Calculated properties

adsorbed C<sub>2</sub>F<sub>4</sub> on alpha-cristobalite SiO<sub>2</sub>(101), 4.9 single SiOH/nm², coverage 0.61 per nm², reacted: C2HOF4 (with OH from the surface, on Si); HSE06-D3//r²SCAN+rVV10 (remark: the same calculation in r2SCAN+rVV10 missed its lab check; other products may be lower); reactive chemisorption energy, gas-phase reference (negative = exothermic): -0.69 eV
F<sub>2</sub> adsorbed on β-Si<sub>3</sub>N<sub>4</sub>(0001) carrying 6.0 F atoms and 6.0 NH groups per square nanometre, coverage 0.67 per nm², reacted: split into F (on N) and F (on Si), 1 F-F bond opened; RPBE-D3//r²SCAN+rVV10 (remark: not checked against measurements; other products may be lower); reactive chemisorption energy, gas-phase reference (negative = exothermic): -1.82 eV